barium ruthenium oxide (Ba3Ru2O9) [No. 167] | r2SCAN | cell volume per atom: 14.4 Å³/atom
yttrium aluminum selenide (Y5Al3Se12) [No. 230], neutral Vac_Se center | r2SCAN+rVV10 | total magnetic moment difference (cell with one vacancy minus perfect cell): 0.00 Bohr magnetons
Gd2BiO2 [I4/mmm], neutral O vacancy | r2SCAN | total magnetic moment difference (cell with one vacancy minus perfect cell): 0.00 Bohr magnetons
holmium palladium sulfide (HoPd3S4) [No. 223] | r2SCAN (remark: 4f moments left out) | net spin moment: 0.00 μB per atom